DFT results

formula & symmetry & case & functional & remark & result \\
\hline
Sc$_3$PdNi$_2$ & P4/mmm & Fe$_\text{Ni}$ defect, 1/8 substitution & MACE-MPA-0 (machine-learned potential) & - & substitution energy 0.74 eV \\
USiS & P4/nmm & H$_\text{i}^{0}$ defect, supercell size: 24 atoms & BEEF-vdW & - & DOS within ~0.4 eV of E$_F$ 1.435 states/eV per atom; DOS spin polarization near E$_F$ 66.08 %; net spin magnetization integrated over the cell 15.38 μ_B; largest single-site spin moment (m$_{max}$) 1.891 μ_B \\
Fe$_3$SnC & Pm$\bar{3}$m & As$_\text{Sn}$ defect, 1/8 substitution & HISS & - & DOS within ~0.4 eV of E$_F$ 0.178 states/eV per atom \\
LaRhNiAl$_2$ & P4/nmm & (100) slab, 8.5-Å-thick slab & r2SCAN & - & surface energy per unit area 1.51 J/m^2 \\
AuInSn & P42/mmc & Al substituting for Sn, 1 in 8 & r2SCAN & - & DOS within ~0.4 eV of E$_F$ 0.337 states/eV per atom \\
TaWN & P31m & (10-10) surface, 9.0 Å film & r2SCAN & - & E$_{vac}$ − E$_F$ 4.27 eV \\
Ca$_4$Nb$_4$Sn$_3$Ge & Amm2 & - & HSE06 & doubtful: it includes the strain energy of another functional's geometry & formation energy from the elements -0.35 eV/atom \\
Zr$_6$FeGa$_2$ & P$\bar{6}$2m & - & PBEsol & - & formation energy from the elements -0.41 eV/atom \\
Sr$_2$CuS$_2$O & Immm & - & r2SCAN & - & V/N 20.4 A^3/atom \\
ScCr3W2 & Cm & - & HSE06 & - & calculated bandgap energy 0.00 eV \\
CsClF & I4/mmm & - & PBEsol & - & V/N 27.9 A^3/atom \\
Ag2TeI4 & I4/m & (100) surface, 8.0 Å film & r2SCAN & - & surface energy per unit area 0.18 J/m^2 \\
Al$_2$Si$_2$O$_7$ & P2$_1$/c & (010) slab, 9.3-Å-thick slab & PBEsol+D3(BJ) & - & VBM depth below vacuum 7.79 eV \\
WCr & Pm-3m & (110) surface, 8.5 Å film & PBEsol & - & E$_{vac}$ − E$_F$ 4.95 eV \\
Mg3NbCo8 & P3m1 & neutral Mg vacancy (next to 12 Co and 4 Mg), 36-atom cell, from the pure elements & PET-OMat-S (machine-learned potential) & - & defect formation enthalpy ΔH$_f$ 2.32 eV \\
TaRuPtPd & Pmmm & V$_\text{Pd}^{0}$ defect, 32-atom supercell, referenced to the pure elements & r2SCAN+D3(BJ)-ATM & - & defect formation enthalpy ΔH$_f$ 2.42 eV \\
In$_5$Al$_3$As$_8$ & Pm & V$_\text{In}^{0}$ defect (site 1 of 5), 32-atom supercell, referenced to the pure elements & r2SCAN & doubtful: it includes the strain energy of another functional's geometry & defect formation enthalpy ΔH$_f$ 3.70 eV \\
CaPtAl & P$\bar{6}$2m & (10$\bar{1}$0) slab, 11.8-Å-thick slab & PBEsol & doubtful & DOS within ~0.2 eV of E$_F$ 0.488 states/eV per atom \\
Pd2CuAl3 & P4/mmm & - & PET-MAD-S 1.6 (machine-learned potential) & - & incompressibility 138 GPa \\
MgSc$_2$Fe & P4/mmm & (110) slab, 6.6-Å-thick slab & MS1 & doubtful: it includes the strain energy of another functional's geometry & surface energy per unit area 1.62 J/m^2 \\
Sc$_2$BiTe & C2/m & - & PET-MAD-S 1.6 (machine-learned potential) & - & Hill shear modulus 33.24 GPa; Young's modulus (Voigt–Reuss–Hill average) 84.00 GPa; Poisson's ratio (Voigt–Reuss–Hill average) 0.263; polycrystalline longitudinal elastic wave velocity v$_l$ 3.924 km/s; transverse wave speed c$_T$ in a polycrystalline solid 2.224 km/s; elastic Debye temperature θ$_D$ 247.4 K \\
Ca$_3$IrO$_6$ & R$\bar{3}$ & - & MACE-MPA-0 (machine-learned potential) & - & incompressibility 94 GPa \\
WMo$_2$Ru$_3$ & P$\bar{6}$m2 & (11$\bar{2}$0) slab, 5.5-Å-thick slab & GAM & - & DOS within ~0.2 eV of E$_F$ 1.127 states/eV per atom \\
Al$_2$GaB$_3$N$_6$ & P31m & - & LDA & doubtful: it includes the strain energy of another functional's geometry & formation energy from the elements -1.11 eV/atom \\